Na3AsP2H18 [P-3m1] (+0.75% biaxial strain in the (10-10) plane) was studied in PET-MAD-S 1.6 (machine-learned potential), where its V/N equals 9.2 Å³ per atom. Within DFT (PBEsol), rhombohedral BiNaO$_6$SnTi [#146] is found to have a calculated energy gap of 2.28 eV. Within Stillinger-Weber (force field), Hg2SSe [P3m1] (remark: without LO-TO splitting) is found to have a maximum zone-center phonon frequency (no LO-TO splitting) of 342 cm⁻¹. monoclinic CoNiSi$_2$ [#4] (+3% uniaxial strain along [001]) was studied in DFT (PBE), where its density of states within about 0.2 eV of the Fermi energy equals 0.407 states/eV per atom, its strain-induced change in total energy equals 5.565 meV atom⁻¹ and its tension-positive uniaxial stress equals 5.330 GPa.